Calculated properties

crystal, space group, case, functional, remark, result
NbZrW2C4, Imma, Imma order with 62% unlike pairs, hybrid DFT (HSE06), doubtful: it includes the strain energy of another functional's geometry, relative energy E_rel (reference: P2/m ordering) 60.06 meV atom⁻¹
tetragonal K3Na2AuO2Te, "P-4m2, tetragonal", biaxially strained by +1% in the (001) plane, r²SCAN+D4, -, cell volume per atom 26.9 Å³/atom
cubic ZrRuFeSn, "F-43m, cubic", -, WC, -, electronic DOS in a window of about ±0.2 eV centered on the Fermi energy 0.188 states/eV per atom; mean Fermi velocity ⟨vF⟩ 2.043 10⁵ m/s
monoclinic C2H9N4Te4P, "Cc, monoclinic", -, rVV10, -, conduction-band effective mass 0.99 mₑ
Sc2BiSbO8, Cmmm, -, SevenNet-0 (machine-learned potential), -, polycrystalline shear modulus in the Voigt-Reuss-Hill approximation 69.92 GPa; Young's modulus (Voigt–Reuss–Hill average) 181.6 GPa; Poisson's ratio (Voigt–Reuss–Hill average) 0.299; isotropic aggregate VP 6.411 km s⁻¹; S-wave velocity of the polycrystalline material 3.434 km s⁻¹; Debye temperature derived from elastic moduli 488.1 K
hexagonal Mg2RhAl, "P6_3/mmc, hexagonal", -, DFT (r2SCAN), -, density 4.232 g/cm^3; mean NN distance 2.677 Å; unit-cell parameter a 4.319 Å; c 8.672 Å; mean distance between the rhodium site and the 11 closest atoms 2.780 Å
tetragonal Ti4FeAu, "P4/mmm, tetragonal", -, SevenNet-0 (machine-learned potential), -, cell volume per atom 15.7 Å³/atom
Mn3Sn, Fm-3m, -4.5% uniaxial strain along [001], DFT (PBEsol), not the ground state; doubtful, net magnetic moment μ 0.25 Bohr magnetons per atom